beta-Ga2O3 (C2/m), Be on Ga's site next to In on Ga's site, charge +1, spin 1, on the Ga site with 4 O at a mean 1.84 Å and the Ga site with 6 O at a mean 2.00 Å, about C1 symmetry, nucleus: Be with 4 O at 1.60 to 1.76 Å, part of the defect, 1.76 Å from the atom with the most spin | HSE06 | N_p↑ − N_p↓ in the atom's PAW sphere -0.013 electrons